First-principles data

bare Ge(100), with buckled dimers (p(2×2)), surface Ge atom (bonded to 3 Ge, and to F of the adsorbate; 0.4 Å below the adsorbate-free surface's top heavy atom; one of 3 alike) beside reacted ClF3 (split into Cl (on Ge) and 3 × F (on Ge)), coverage 0.78 per nm² by HSE06 ΔSCF on r2SCAN+rVV10 geometries (remark: a 3p hole stands in for the 3d one; other products may be lower) => binding energy Eb of the germanium 3d5/2 level with respect to the vacuum level of the surface without adsorbates (calibrated to one measured line) 34.53 eV, ΔEB(Ge 3d5/2) relative to the substrate line 0.71 eV
Si0.5Ge0.5(100)-(2×1), with one H on each dimer atom, surface Ge atom (bonded to H and 2 Si, and to F of the adsorbate; level with the adsorbate-free surface's top heavy atom) beside reacted XeF2 (split into Xe (with no bond to the surface), F (on Si) and F (on Ge)), coverage 0.82 per nm² by r2SCAN ΔSCF on r2SCAN+rVV10 geometries (remark: its lab check passed, but had no case like this; one random arrangement of the alloy; a 3p hole stands in for the 3d one; other products may be lower) => binding energy Eb of the germanium 3d5/2 level with respect to the vacuum level of the surface without adsorbates (calibrated to one measured line) 34.67 eV, ΔEB(Ge 3d5/2) relative to the substrate line 1.04 eV, Ge 3d5/2 CLS in the initial-state approximation, relative to the substrate peak 0.47 eV, relaxation contribution to the Ge 3d5/2 chemical shift with respect to the substrate peak 0.57 eV